crystal, symmetry, case, method, remark, principal component of A(¹⁷O) with the smallest absolute value [MHz], ¹⁷O A-tensor eigenvalue of intermediate magnitude [MHz], ¹⁷O principal hyperfine coupling constant (largest in magnitude) [MHz], core spin-polarisation contribution to A_iso(¹⁷O) [MHz]
alpha-Al2O3, R-3c, "zirconium-hafnium pair (Zr_{Al}–Hf_{Al}), charge -1, spin 1/2, about C1 symmetry, nucleus: O with 3 Al at 1.83 to 2.12 Å and 1 Hf at 2.12 Å, 3.29 Å from the atom with the most spin", hybrid DFT (HSE06), -, -1.00, -1.48, -13.3, 2.38
baddeleyite (ZrO2), -, "tin substitutional on zirconium (Sn_{Zr}), charge -1, spin 1/2, about C1 symmetry, nucleus: O with 3 Zr at 2.13 to 2.21 Å and 1 Sn at 2.32 Å, 2.32 Å from the atom with the most spin", hybrid DFT (HSE06), this charge is never the stable one, -89.8, -90.2, -123, 7.83
monoclinic HfO2, P2_1/c, "palladium substitutional on hafnium (Pd_{Hf}), charge +2, spin 1, about C1 symmetry, nucleus: O with 3 Hf at 2.16 to 2.22 Å, 2.61 Å from the atom with the most spin", hybrid DFT (HSE06), -, 35.5, 36.1, -145, 51.6